Computed values

Sr2As (strontium arsenide) (space group I4/mmm, No. 139), Ge substituting for As, sublattice concentration 1/10 by vdW-DF-C09 (remark: doubtful) => total spin magnetic moment of the cell 0.001 μB, max. atomic spin moment m_s 0.000 μB
V-Rh compound VRh3 (space group P63/mmc, No. 194) by PET-OMat-S (machine-learned potential) => E_f -0.39 eV per atom
AgCu2Cl4 (silver copper chloride) (space group P-42m, No. 111), neutral missing Ag atom, supercell size: 28 atoms, reference: pure elements by r2SCAN+rVV10 => energy of formation 0.68 eV
Cr-Ir compound CrIr2 (space group P-62m, No. 189) by PET-OMat-S (machine-learned potential) (remark: without LO-TO splitting) => top zone-centre optical mode 323 cm⁻¹
Cu2HgGeSSe3 (space group Cm), Pt substituting for Cu, 1 in 8 by r²SCAN => ΔE_sub 1.45 eV
In5AlAs2Sb4 (space group Pm), Hf substituting for In (site 1 of 5), 1 in 10 by PBEsol => theoretical energy of the lowest unoccupied state relative to the highest occupied state 0.000 eV
ZrTiSn2Se8 (space group P3m1), Bi substituting for Sn (site 2 of 2), 1 in 6 by optB86b-vdW (remark: doubtful: it includes the strain energy of another functional's geometry) => ΔE_sub 0.90 eV
D019 WIr3, (10-11)-oriented surface, 9.7 Å thick film by HSE06 (remark: doubtful: it includes the strain energy of another functional's geometry) => surface formation energy 3.65 J/m²
CdBeHg2Te4 (cadmium beryllium mercury telluride) (space group I-42m, No. 121) by r²SCAN => V/N 31.7 Å³ per atom
Cs2UO2Cl4 (space group C2/m), neutral Cl vacancy, 36-atom cell by PBEsol+U => total spin magnetic moment of the cell 1 μB, max. atomic spin moment m_s 0.691 μB
H2MnSeO5 (space group C2/c), Bi substituting for Mn, 1 in 4 by r²SCAN (remark: not the ground state) => total spin magnetic moment of the cell 16 μB, max. atomic spin moment m_s 4.369 μB
TaMoN (space group P4/nmm), Na substituting for Ta, 1 in 8 by HISS => density of states within about 0.4 eV of the Fermi energy 0.196 states/eV per atom
Ta3Nb2CN4 (space group P3m1, No. 156), neutral missing N atom (site 4 of 4), supercell size: 40 atoms, reference: pure elements by r²SCAN => energy of formation 4.30 eV
Mn-Ir compound MnIr3 (space group P63/mmc, No. 194) by PBEsol (remark: not the ground state) => E_f -0.14 eV per atom
La-Ru-Al compound La2Ru2Al (space group Immm, No. 71), (100)-oriented surface, 6.0 Å thick film by r²SCAN => vacuum work function 2.99 eV
Mg2CdZnS4 (magnesium cadmium zinc sulfide) (space group I-42m, No. 121), Cu substituting for Cd, sublattice concentration 1/4 by r²SCAN => theoretical width of the largest electronic gap close to E_F 2.353 eV, theoretical energy of the lowest unoccupied state relative to the highest occupied state 0.248 eV
CuSeO4 (space group C2/c, No. 15), Te substituting for Se, sublattice concentration 1/6 by PBEsol => total spin magnetic moment of the cell 6 μB, max. atomic spin moment m_s 0.612 μB
Al3In2GaP4As2 (space group Cm) by MACE-MPA-0 (machine-learned potential) => V/N 23.4 Å³ per atom
MgZn3SSe3 (space group P3m1, No. 156), (11-20)-oriented surface, 4.0 Å thick film by PBEsol => surface formation energy 0.34 J/m²
B2NP (space group Pmn21, No. 31) by HSE06 => E_f -0.35 eV per atom
cubic UO2, Cl substituting for O, sublattice concentration 1/16 by PBEsol+U (remark: doubtful) => degree of spin polarisation around E_F 99.90 %
Y-Ni-Ga compound YNi3Ga2 (space group P6/mmm, No. 191) by MGGAC => density of states within about 0.4 eV of the Fermi energy 0.522 states/eV per atom
AlSiP3 (space group Pnma, No. 62), (001)-oriented surface, 9.1 Å thick film by PBEsol => surface formation energy 0.80 J/m²
TiVAl2 (space group P4/mmm) by r2SCAN+D3(BJ)-ATM => density of states within about 0.4 eV of the Fermi energy 0.690 states/eV per atom
TaAsO5 (space group P4/n, No. 85) by PBEsol (remark: doubtful) => hole effective mass m_h* harmonically averaged over directions 3.134 m_0
Y2Rh2In (space group Immm), (010) surface, 5.8 Å film by HSE06 => density of states within about 0.2 eV of the Fermi energy 0.560 states/eV per atom
Zr2Ti4VN7 (zirconium titanium vanadium nitride) (space group Imm2, No. 44), C substituting for N (site 2 of 7), 14.3% C substitution by PBEsol => density of states within about 0.4 eV of the Fermi energy 0.440 states/eV per atom
Fr2AsCl5 (space group I4mm, No. 107), neutral missing Cl atom (site 1 of 2), calculated in a cell of 32 atoms by r²SCAN => mean radial displacement of the defect's first coordination shell (positive outward) -0.019 Å, largest displacement magnitude among host-lattice atoms 0.064 Å
SnGeSi12 (space group R3m, No. 160), neutral O interstitial, calculated in a cell of 56 atoms by r2SCAN0 => theoretical width of the largest electronic gap close to E_F 1.125 eV, theoretical energy of the lowest unoccupied state relative to the highest occupied state 1.125 eV
Pt-Pd-Cu compound Pt6Pd2Cu (space group P-6m2, No. 187) by HSE06 => E_f -0.05 eV per atom
Ti-Ni compound Ti3Ni4 (space group R-3, No. 148), Si substituting for Ti, sublattice concentration 1/12 by HSE06 => ΔE_sub -0.67 eV
Bi2Sb3GaTe9 (space group Cm), sheet, 1 layer by rVV10 => cleavage energy E_cl 0.44 J/m²